First-principles data

PET-OMAD-S+D3(BJ) (machine-learned potential) run on BiSbSTe2 (Cm), +2% uniaxial strain along [010] finished: lowest optical phonon at the zone centre (negative if imaginary) = 32.75 cm⁻¹
HSE06 run on iron aluminum germanide (FeAlGe) (No. 129), +4.5% shear strain between [110] and [001] finished: lowest optical phonon at the zone centre (negative if imaginary) = 153.6 cm⁻¹
HSEsol run on PbSnS3 (C2/m), on the lattice of BaSnS3 finished: lowest optical phonon at the zone centre (negative if imaginary) = -47.94 cm⁻¹
HSE06 run on C49 titanium disilicide (No. 63), -2% biaxial strain in the (100) plane finished: lowest optical phonon at the zone centre (negative if imaginary) = 197.9 cm⁻¹
SevenNet-l3i5 (machine-learned potential) run on TiNi2Cu (I-4m2) finished: lowest optical phonon at the zone centre (negative if imaginary) = 178.8 cm⁻¹
PBEsol run on niobium ruthenium zinc germanide (NbRu4Zn2Ge) (No. 123) finished: lowest optical phonon at the zone centre (negative if imaginary) = 103.2 cm⁻¹, resistivity from phonons at 300 K (in the basal plane) = 18.27 μΩ cm, resistivity from phonons at 300 K (along c) = 20.13 μΩ cm, electron-phonon coupling constant λ = 0.349, electrons' mean free path at 300 K = 5.446 nm
HSE06+D3(BJ) run on Nb2O2IBr3 (No. 1), +2% uniaxial strain along [010] finished: lowest optical phonon at the zone centre (negative if imaginary) = 65.80 cm⁻¹
PBEsol run on ordered Sn0.25Si0.75 (No. 164) finished: lowest optical phonon at the zone centre (negative if imaginary) = 45.55 cm⁻¹, mean lattice thermal conductivity at 300 K = 40.30 W/(m K), lattice thermal conductivity across the c axis at 300 K = 46.71 W/(m K), lattice thermal conductivity along the c axis at 300 K = 27.48 W/(m K), mean lattice thermal conductivity at 300 K with a single isotope of each element = 44.72 W/(m K)